Simulation summary

| Crystal | Symmetry | System | Method | Remark | Result |
|---|---|---|---|---|---|
| HfZrNb2S8 | C2/m | Br at the S position (site 1 of 4), sublattice concentration 1/16 | r2SCAN+rVV10 | - | ΔE_sub -0.7 eV |
| InGa5Sb6 | P1 | neutral Sb vacancy (site 2 of 6), 24-atom cell, from the pure elements | DFT-PBEsol | doubtful | E_f 2.1 eV |
| Ta2W2MoS10 | - | sheet | hybrid DFT (HSE06) | - | calculated largest energy gap near the Fermi level 1.435 eV; calculated E_gap (HOMO-LUMO) 0.547 eV |
| Rb2InGaAs2O | Cm | - | DFT-PBEsol | - | E_form -0.8 eV/atom |
| gamma′-TaCo3 | - | Sr at the Ta position, sublattice concentration 1/8 | DFT-PBEsol | - | near-Fermi-level density of states (DOS, window half-width ≈ 0.4 eV) 1.247 states/eV per atom |
| Mg2Cu | Fddd | neutral antisite Cu on the Mg sublattice (site 2 of 2), 36-atom simulation cell | mBEEF | - | near-Fermi-level density of states (DOS, window half-width ≈ 0.4 eV) 0.317 states/eV per atom |
| rock-salt CrN | Fm-3m | Si substituting for Cr, 1 in 16 | DFT-PBEsol | not the ground state | a 4.054 angstrom; mean distance between the dopant and its 6 nearest neighbours 1.900 angstrom; per-atom volume change ΔV/V_0 -0.286 % |
| SrPtGa | P-6m2 | - | LAK | - | near-Fermi-level density of states (DOS, window half-width ≈ 0.4 eV) 0.600 states/eV per atom |
| Nb2Mo2CN3(110) surface | P2/m | slab thickness = 10.2 Å | DFT (r2SCAN) | - | electron work function 3.8 eV |
| SrAgCu2Sb2(10-10) surface | P-3m1 | slab thickness = 15.2 Å | HISS | doubtful: it includes the strain energy of another functional's geometry | surface energy γ 0.7 J m⁻² |
| MnFe2Ni(11-20) surface | R-3m | slab thickness = 4.9 Å | HISS | - | calculated band gap 0.0 eV |
| Ca2Ag4ZnGa3 | P-4m2 | neutral vacant Ag site (site 3 of 3), 30-atom supercell, elemental reference states | hybrid DFT (HSE06) | doubtful: it includes the strain energy of another functional's geometry | E_f 0.4 eV |
| AuCoO2 | P6_3/mmc | - | LDA (VWN) | - | calculated E_gap (HOMO-LUMO) 0.036 eV |
| YbSi3 | I4/mmm | neutral vacant Yb site (12-fold site), 64-atom simulation cell | hybrid DFT (HSE06) | doubtful | near-Fermi-level density of states (DOS, window half-width ≈ 0.4 eV) 0.308 states/eV per atom |
| In6P5As(100) surface | C2 | slab thickness = 6.3 Å | hybrid DFT (HSE06) | - | surface energy γ 0.7 J m⁻² |
| LiFeAl2O6 | C2/m | Ru at the Fe position, sublattice concentration 1/5 | DFT (r2SCAN) | not the ground state; doubtful: two programs disagree under PBEsol | ΔE_sub 1.0 eV |
| Cs3PS3 | R3m | neutral vacant Cs site, 28-atom supercell, elemental reference states | MACE-MPA-0 (machine-learned potential) | - | E_f 1.3 eV |
| WTi5C4Si2 | P3m1 | neutral vacant Si site (next to 3 Ti and 3 W), 48-atom simulation cell | r2SCAN+SOC | - | near-Fermi-level density of states (DOS, window half-width ≈ 0.4 eV) 0.345 states/eV per atom |
| NaScBi2O6 | R3 | Sb at the Bi position (site 1 of 2), sublattice concentration 1/8 | BEEF-vdW | - | ΔE_sub -2.1 eV |
| TaRuCoAl | F-43m | Si at the Al position, sublattice concentration 1/8 | DFT-PBEsol | - | ΔE_sub 0.3 eV |
| HfZr2Co | Cmc2_1 | - | DFT (r2SCAN) | - | near-Fermi-level density of states (DOS, window half-width ≈ 0.4 eV) 1.145 states/eV per atom; mixing enthalpy with respect to Cmcm Zr3Co and Cmcm Hf3Co 1.462 meV/atom |
| Sr2PdCuAs2 | P-6m2 | (11-20) surface, 8.4 Å film | DFT (LDA) | doubtful: it includes the strain energy of another functional's geometry | surface energy γ 1.1 J m⁻² |
| Mn2Bi3 | - | (0001) film, thickness of about 9 Å, with substitution of the outermost Mn by Ti | DFT-PBEsol | doubtful: the pseudopotential, basis or grid may have caused an error | average nearest-neighbor distance 2.480 angstrom; z_max − z_min of the atomic positions 7.214 angstrom; nearest-neighbour distance from a substitution site to the rest of the slab 1.944 angstrom |
| Cr3Si-type Mo3Si | - | Rh at the Si position, sublattice concentration 1/8 | hybrid DFT (HSE06) | - | near-Fermi-level density of states (DOS, window half-width ≈ 0.4 eV) 0.411 states/eV per atom |
| Al5GaS6 | Cm | - | TASK | - | calculated band gap 2.5 eV |
| Pt3Cu4(11-20) surface | R3m | slab thickness = 6.7 Å | PET-OMat-S (machine-learned potential) | - | surface energy γ 1.8 J m⁻² |
| Ca2PN3 | Cmce | (001) surface, 11.2 Å film | DFT (r2SCAN) | - | surface energy γ 1.3 J m⁻² |
| Mg3Ru2PtSn3(10-10) surface | P-62m | slab thickness = 19.4 Å | HSE03 | - | calculated band gap 0.0 eV |
| HfTiN2(10-10) surface | P-3m1 | slab thickness = 3.6 Å | PET-MAD-S 1.6 (machine-learned potential) | - | surface energy γ 2.9 J m⁻² |
| CdSnSe2 | P-1 | neutral antisite Cd on the Sn sublattice (site 2 of 2), 24-atom simulation cell | hybrid DFT (HSE06) | - | calculated E_gap (HOMO-LUMO) 0.000 eV |
| Ti6Ga2N | P4/mmm | neutral B interstitial, 36-atom cell | HSE12s | - | near-Fermi-level density of states (DOS, window half-width ≈ 0.4 eV) 0.662 states/eV per atom |
| Ti3Zn2O | - | (001) film, slab thickness of about 8 Å, surface indexed in the ordered cell | hybrid DFT (HSE06) | - | calculated band gap 0.0 eV |